Calculated properties

[RPBE] sodium chloride in Fm-3m, cubic, in shear on (110) along [1-10], other stresses relaxed (remark: not checked against measurements; in r2SCAN an instability sets in before the peak): engineering shear strain at peak shear stress = 21 %
[r2SCAN+rVV10] amorphous Si2N2O with 1.7 NH2, 3.4 OH and 3.4 NH per nm², etch step (*NH)2(*O)Si(OH) + HF(g) + H2O(g) → (*NH)2(*O)SiF + H2O(g) + H2O(g) (HF replacing OH, with H2O as the proton's relay), at the Si that starts bonded to O at 1.62, O at 1.66, N at 1.70 and N at 1.73 Å, whose 1.62 Å bond breaks, 1.18 nm² cell (remark: this method missed its lab check on barriers; a higher saddle may lie on the way; its edge-sharing tetrahedra may be unusually reactive; one patch of a glass that a learned potential made; one site of one small amorphous model; the saddle may be that of another motion; the surface is metastable, as it has a lower form): activation barrier relative to the adsorbed reactants = 1.26 eV, transition state energy ETS referenced to the free reactants = -0.42 eV, transition-state energy relative to the adsorbed products = 0.73 eV, overall Ea (max. rise from any state to a later one, incl. desorption) = 1.40 eV
[DFT (PBEsol)] amorphous SiO2 with 4.1 OH/nm², band of the C-C stretch of CH3 bonded to C (mixed with the N-C stretch of CH2 bonded to C and N; the lower in wavenumber of 2 such; one mode per cell) at the reacting site after the step (O)2Hf(NEtMe)2* + H2O → (O)2Hf(NEtMe)(OH)* + HNEtMe (earlier: Hf(NEtMe)4 binds at O-H and loses NEtMe as HNEtMe, then the grafted group loses NEtMe as HNEtMe to another O-H), 1.5 nm² cell (remark: not checked against measurements; one small patch, and a learned potential made the glass; the product may have lower forms; rough, from few k-points): IR band intensity per simulation cell (sum over both field directions parallel to the surface) = 21 km/mol
[optB88-vdW on rev-vdW-DF2 geometries] bare Re(0001), ordered monolayer of the carboxylic acid C13H26O2 (R-COOH → RCOO* + ½ H2, R = dodecyl) (remark: not checked against measurements; a small difference, which magnifies errors): differential reaction energy per molecule from 3.81 to 4.36 molecules/nm² (negative = favorable) = -2.9 eV, differential reaction energy per molecule from 4.36 to 5.08 molecules/nm² (negative = favorable) = -2.6 eV
[r2SCAN on HSE06 geometries] cubic yttrium oxide, (Ca_{Y} + N_{O}) complex, charge +1, spin 1/2, on the Y site with 6 O at a mean 2.28 Å, about C1 symmetry, nucleus: Y with 6 O at 2.24 to 2.35 Å, 5.01 Å from the atom with the most spin: N↑ − N↓ in the atom's Voronoi cell = 0.001 electrons
[rev-vdW-DF2//r2SCAN+rVV10] unpassivated Si(111)-2×2 surface with silicon adatoms, reaction Ga(C2H5)3(g) → Ga(C2H5)2* + C2H5* (dissociative adsorption; Ga(C2H5)2 goes to the Si rest atom and C2H5 to the Si adatom) at an adatom and the nearest rest atom (bare Si and bare Si), 1.54 nm² cell (remark: not checked against measurements): binding energy before reaction (negative if bound) = -1.32 eV, reaction energy from separated reactants to product = -2.58 eV
[RPBE + transition-state theory with a kT/h prefactor] a Si dangling bond (backed by three Si) near the interface of Al2O3 on Si(001), 0.5 Å into the Si from interface 2, the lower (001) face of Si against Al2O3, total charge 0, reaction: Si-H + H2O → Si-OH + H2 (remark: one path at one site in one model; not checked against measurements): log10(k_rev/s⁻¹) with zero-point energy correction at 125 °C = -12.3, log10(k_rev/s⁻¹) with zero-point energy correction at 400 °C = -1.8
[r2SCAN+rVV10] Ru(0001) with a quarter monolayer of atomic oxygen adsorbed at hcp hollows in a (2×2) arrangement, surface Ru atom (bonded to 9 Ru, and to Cl of the adsorbate; 1.2 Å below the adsorbate-free surface's top heavy atom; one of 2 alike) beside intact adsorbed NbCl5, coverage 0.99 per nm²: shortest Ru–Ru bond length = 2.59 Å, Ru-Ru bond length (max) = 2.73 Å, Ru–Cl bond length to the adsorbate = 2.46 Å
[r2SCAN meta-GGA] amorphous In-Ga-Zn oxide (In:Ga:Zn = 3:1:1), Zn atom (bonded to 4 O; 1.96 Å from the defect) at an O vacancy with one H 3.9 Å away (charge +1; as H on metal; the missing O was bonded to 1 In and 3 Zn; the metals nearest to the vacant site are Zn at 2.0 Å, Zn at 2.1 Å, Zn at 2.4 Å, In at 2.5 Å and In at 3.0 Å) (remark: not checked against measurements; a learned potential made the glass; without the cell's charged background, about 0.2 eV higher per unit of positive charge; with the core hole its sign may differ): initial-state contribution to the Zn 1s binding energy shift from the average over Zn atoms in the defect-free film = 0.23 eV, defect-induced initial-state shift in the Zn 1s binding energy of the same atom = 0.41 eV
[HSE06 hybrid DFT] HfO2 in Pca21, Al on Hf's site next to Si on Hf's site, charge 0, spin 1/2, about C1 symmetry, nucleus: O with 1 Al at 1.89 Å and 2 Hf at 2.07 to 2.20 Å, 2.38 Å from the atom with the most spin (remark: a lower, rearranged state exists; the electron may be partly the host's own): net p-electron spin within the atom's projector augmented-wave sphere = 0.142 electrons
[rev-vdW-DF2] single Ge adatom on θ-TaN(0001), with a full layer of NH in the places of the next N (remark: the same calculation in r2SCAN+rVV10 missed its lab check on barriers; an idealized termination): lowest hopping diffusion barrier = 0.435 eV
[rev-vdW-DF2] SiH2I2* → SiH2I* + I* on Si-terminated PtSi(011) (b < a < c) with 15.8 Si nm⁻² preadsorbed, 1.58 nm² cell (remark: this method missed its lab check on clean surfaces' barriers; the surface itself rearranges; the layer rearranges into a lower form than its reference; the search may have missed a lower arrangement of the layer): reverse activation barrier from the separately adsorbed products = 1.61 eV
[a mean-field microkinetic model on optB88-vdW//rev-vdW-DF2 (worse than guessing on published processes)] CpRh(C2H4)2/purge/O2/purge/H2/purge recipe for thermal ALD of Rh on Rh(100), doses: 10 Pa for 2 s then 100 Pa for 10 s then 100 Pa for 10 s, with 5 s purges (remark: this model missed its lab check; the precursor already loosens a ligand as it lands; the model has no sink for the precursor's carbon, so any that stays limits growth; saturation is unsure, as dense layers rebuild the surface): lowest deposition temperature within the ALD window, scanned from 50 to 400 °C = 125 °C
[LAK on r2SCAN geometries] In2O3 (Ia-3) with Ce on 3.12% of the In sites (9.5×10²⁰ cm⁻³), periodic array of neutral dopants, site beside 6 O, at the undoped r2SCAN lattice, site symmetry 2, no spin-orbit coupling (remark: not checked against measurements; another form is close in energy, and other methods may prefer it; dopant states pin the Fermi level, so the carrier count is an estimate): impurity potential seen by electrons 1.21 eV from EC at a crystal momentum transfer of 0.62 Å⁻¹ (rms matrix element × V_cell) = 51 eV Å³
[r2SCAN+rVV10] adsorbate-free W (110) facet, surface W atom (bonded to H and 10 W, and to Si of the adsorbate; level with the adsorbate-free surface's top heavy atom; one of 2 alike) beside intact adsorbed SiH2Cl2, coverage 0.88 per nm² (remark: at best metastable, as a reacted form is lower): W–H bond length = 1.82 Å, shortest W–W bond length = 2.72 Å, W-W bond length (max) = 3.22 Å, W–Si bond length to the adsorbate = 2.50 Å
[RPBE//rev-vdW-DF2] Ir(C2H4)2_ads on iridium (100) (remark: the same calculation in rev-vdW-DF2 missed its lab check; a bond is so stretched that an adsorbate may be little more than its pieces): E_f [reference phases: Ir(s), CH4(g), H2(g)] = 3.57 eV
[r2SCAN-D4//ωB97X-D3(BJ)] reactant adduct in the vapor-phase protolysis step ScCl3 + CH3SH → Sc(CH3S)Cl2 + HCl, singlet (remark: not checked against measurements): enthalpy relative to the separated reactants at 298 K = -112.0 kJ/mol
[HSE06 at r2SCAN's lattice] zirconium silicate in I41/amd, tetragonal, (La_{Zr} + H_{i}) complex, charge 0, C1 symmetry, local vibrational mode: the 3rd highest of 4, mostly of atoms other than the defect's H, in a phonon gap (remark: its lab check passed, but had no case like this): harmonic vibrational frequency (96-site supercell, single k-point) = 784 cm⁻¹
[HSE06 hybrid DFT] wurtzite AlN in P63mc, Ca on Al's site next to O on N's site, charge +1, spin 1/2, about C1 symmetry, nucleus: Ca with 4 N at 2.16 to 2.86 Å and 1 O at 2.20 Å, part of the defect, 2.22 Å from the atom with the most spin: eQV_zz/h for ⁴³Ca = -3.43 MHz, nuclear quadrupole coupling asymmetry η = 0.52, N↑ − N↓ in the atom's Voronoi cell = 0.049 electrons, site-projected net spin of s character (PAW sphere) = 0.009 electrons, net p-electron spin within the atom's projector augmented-wave sphere = 0.012 electrons, d contribution to the site's PAW-sphere spin magnetisation = 0.033 electrons
[r2SCAN meta-GGA] In-Zn-O in the amorphous phase (In:Zn at. ratio 1:1), O atom (bonded to 4 In; 3.73 Å from the defect) at interstitial H (charge -1; as H on metal; nearest metals In at 1.9 Å, Zn at 2.0 Å, In at 2.2 Å, In at 3.0 Å and In at 3.4 Å) (remark: not checked against measurements; a learned potential made the glass; usually not the lowest form at this charge; includes a lasting rearrangement of the glass; without the cell's charged background, about 0.2 eV higher per unit of positive charge; with the core hole its sign may differ): initial-state contribution to the O 1s binding energy shift from the average over O atoms in the defect-free film = 0.20 eV, defect-induced initial-state shift in the O 1s binding energy of the same atom = 0.07 eV
[rev-vdW-DF2//r2SCAN+rVV10] bare GaAs(001)-c(4×4) (β structure), neutral S atom on As's site, 1.28 nm² cell (remark: r2SCAN+rVV10 missed its lab check; includes a rearrangement of the surface; may include the trapping of the dopant's carrier): segregation energy from the eighth atomic layer to the second atomic layer (a fourfold site next to two anions) (negative if favourable) = 0.01 eV, segregation energy from the eighth atomic layer to the second atomic layer (a threefold site next to one anion) (negative if favourable) = -0.42 eV
[rev-vdW-DF2] 6-layer WSe2 in AbA CaC BcB CaC AbA BcB stacking, sites lettered from the bottom, anions in capitals (remark: not checked against measurements): valence band maximum with respect to the top-surface vacuum level = -5.166 eV, conduction band minimum relative to the top vacuum level = -4.150 eV
[DFT (PBEsol)] OsAl in Pm-3m, antisite disorder, long-range order parameter 0.00, where 1 is ordered and 0 random, begun with parallel moments (remark: run without spin, though such a defect may be magnetic; the lattice partly rebuilt itself on relaxing; a cell changed shape, which a film might not allow; relaxed without spin): density of states at the Fermi level = 0.59 states/(eV atom), ΔE per atom with respect to the ideal crystal = 0.230 eV per atom
[ωB97M-V//ωB97X-D3(BJ)] the gas-phase ligand exchange VCl4 + Zn(C2H5)2 → V(C2H5)Cl3 + Zn(C2H5)Cl (remark: not checked against measurements): enthalpy change from reactants to products at 298 K = -66.8 kJ/mol, reaction free energy ΔG at 100 °C and 1 bar = -70.0 kJ/mol, reaction free energy ΔG at 200 °C and 1 bar = -71.4 kJ/mol, reaction free energy ΔG at 300 °C and 1 bar = -72.9 kJ/mol, reaction free energy ΔG at 400 °C and 1 bar = -74.5 kJ/mol
[HSE06 on r2SCAN geometries] amorphous In-Ga oxide (In:Ga = 1:5), Ga atom (bonded to 4 O at 1.81 to 1.87 Å) (the lower in coupling of 2 such), defect-free, quenched sample 6 (remark: such values missed their lab check; a learned potential made the glass): ⁷¹Ga quadrupolar coupling constant C_Q = -16.2 MHz
[DFT (PBEsol)] Ag at the coincidence-lattice interface between Ir(111) and Si-terminated 3C-SiC(111), one solute atom per 0.77 nm², matched at 4:3 surface cells, rotated by 30°, SiC strained by 1.9% and 1.9% (remark: not checked against measurements; an idealized interface, with no sites tried inside the SiC): segregation energy at the preferred site with respect to the substitutional position in bulk Ir (negative = exothermic) = -0.79 eV
[TASK] interstitial hydrogen near the interface of an Al2O3 layer on As-terminated GaAs(001), 8.8 Å into the GaAs from interface 1, the upper As-terminated (001) face of GaAs against Al2O3, bonded to 1 As + 1 Ga at charge +1, bonded to 1 Ga at charge -1 (remark: one site in one model; the same calculation in HSE06 missed its lab check): disproportionation energy U_eff for 2 D^q → D^(q+1) + D^(q−1), q = 0 = -0.97 eV
[PBEsol on HSE06 geometries] HZO in Pc, monoclinic, (F_{O} + La_{Zr}) complex, polar orthorhombic phase, Hf and Zr in alternate (001) planes, charge +1, spin 1/2, on the O site with 2 Hf and 1 Zr at a mean 2.11 Å, about C1 symmetry, nucleus: Zr with 7 O at 2.02 to 2.29 Å, 2.12 Å from the atom with the most spin (remark: a lower, rearranged state exists): ⁹¹Zr quadrupole coupling constant CQ = 41.9 MHz, N↑ − N↓ in the atom's Voronoi cell = -0.009 electrons
[DFT-LDA] polar orthorhombic Hf0.5Zr0.5O2 (Pca2₁) with N on 3.12% of anion sites, charge-compensated by vacancies on 1.56% of O sites, (111) film at -2% biaxial strain, one quasi-random Hf16Zr16O61N2 cell, lowest unconstrained path found for polarization reversal in 32 formula units (remark: not checked against measurements): ferroelectric switching barrier = 32.2 meV per formula unit
[r2SCAN on HSE06 geometries] monoclinic zirconia in P21/c, monoclinic, (La_{Zr} + Ti_{Zr}) complex, charge -2, spin 1/2, about C1 symmetry, nucleus: O with 1 Ti at 1.92 Å, 1 Zr at 2.05 Å and 1 La at 2.27 Å, 1.92 Å from the atom with the most spin (remark: in a test radical the isotropic part was over 25% off the all-electron value): a_iso(¹⁷O) = 3.44 MHz, ¹⁷O dipolar hyperfine coupling T (A∥ = a_iso + 2T) = -2.52 MHz
[harmonic transition-state theory on rev-vdW-DF2] the reaction AlHCl* → AlCl* + H* on Al-terminated D023-ZrAl3(110) (remark: this method missed its lab check on barriers): log10(k1/s⁻¹), forward step, T = 200 °C = 11.0, log10(k1/s⁻¹), forward step, T = 300 °C = 11.4, log10(k1/s⁻¹), forward step, T = 400 °C = 11.8, base-10 logarithm of the per-site reverse rate constant in s⁻¹ at 300 °C and unit coverages = 11.9
[r2SCAN meta-GGA] amorphous InGaZnO4 quenched at 3 K/ps, Ga atom (bonded to 4 O; 3.47 Å from the defect) at an O vacancy (charge 0; the missing O was bonded to 1 In, 1 Ga and 1 Zn; nearest metals Ga at 1.6 Å, Zn at 1.6 Å, In at 1.9 Å, Ga at 3.5 Å and Ga at 3.6 Å) (remark: not checked against measurements; a learned potential made the glass; with the core hole its sign may differ): initial-state contribution to the Ga 1s binding energy shift from the average over Ga atoms in the defect-free film = -0.12 eV, defect-induced initial-state shift in the Ga 1s binding energy of the same atom = -0.09 eV